NiZrGe half-Heusler; rVV10; directional harmonic mean hole mass ⟨1/m_h*⟩⁻¹: 0.591 m_0